Simulation summary

TiCuIn2 in P4/mmm / GGA-PBE / E_form: -0.02 eV per atom
AgPbMgF5 in P-1 / r²SCAN / E_form: -2.69 eV per atom
Ti3NbAu2C2 in P3m1 / r²SCAN / E_form: -0.67 eV per atom
Na2(NO3)Cl in P2/c / r2SCAN+rVV10 / E_form: -1.33 eV per atom
BaHSCl in C2/m / rev-vdW-DF2 / E_form: -1.61 eV per atom
Rb4Li2CdTe4 in Amm2 / r2SCAN+rVV10 / E_form: -1.07 eV per atom
stannite Cu2HgGeS4 / r²SCAN / E_form: -0.38 eV per atom
CaIrSi3 in I4mm / r²SCAN / E_form: -0.67 eV per atom
half-Heusler MgPtSn / r2SCAN+rVV10 / E_form: -0.71 eV per atom
ScCuSn in P6_3mc / GGA-PBEsol / E_form: -0.59 eV per atom
Li3IrB2C2 in R-3m / r²SCAN / E_form: -0.40 eV per atom
BaNi2Te2 in I4/mmm / r²SCAN / E_form: -0.72 eV per atom
beta-Li2SO4 / r2SCAN+rVV10 / E_form: -2.07 eV per atom; vs experimental value: formation enthalpy = -1436.4 kJ/mol (α, monoclinic, single crystal, 298.15 K, solution calorimetry)
ScPt2Si in Cmcm / r2SCAN+rVV10 / E_form: -1.21 eV per atom
B2S3 in P63/m / r2SCAN+rVV10 / E_form: -0.46 eV per atom; vs experimental value: B2S3 (phase not stated): formation enthalpy = -252 kJ/mol, or -0.522 eV/atom (298 K)
Ga(NH2)I2 in P2_12_12_1 / r²SCAN / E_form: -0.59 eV per atom